Calculated properties

[r2SCAN+U shifted to the HSE06 gap] trigonal AgMnCrCl6 (space group P-31c): n_o(589 nm) = 2.06, n (E ∥ c, λ = 589 nm) = 2.05